Calculated properties

compound, space group, system, theory, remark, result
CdB2O4, No. 87, -, DFT (PBEsol), -, calculated VBM–CBM gap 2.61 eV
Pt2Zn4InSi, No. 187, in the Pt2Zn4AlSi lattice, hybrid DFT (HSE06), -, electronic density of states near the Fermi level (within about 0.2 eV) 0.125 states/eV per atom
Nb3CrN3, No. 71, -, DFT (PBEsol), -, electronic density of states near the Fermi level (within about 0.2 eV) 0.486 states/eV per atom; near-E_F spin polarization 20.37 %; highest spin magnetic moment among all atomic sites 0.798 μ_B
Cs2NaLaF6, No. 87, -, hybrid DFT (HSE06), -, electron effective mass m* 0.46 m_e
Zr3TiPt4Pd8, No. 139, -, GAM, -, V/N 16.5 Å^3/atom
CsRb3P2F10, No. 25, -, PET-MAD-S 1.6 (machine-learned potential), -, enthalpy of formation -2.70 eV/atom
Sr3MgO, No. 221, -, DFT (PBEsol), without LO-TO splitting, highest phonon wavenumber at q = 0 (without LO–TO splitting) 196 cm^-1
In2Ga2ZnCuO8, No. 6, -, DFT (r2SCAN), -, highest spin magnetic moment among all atomic sites 0.682 μ_B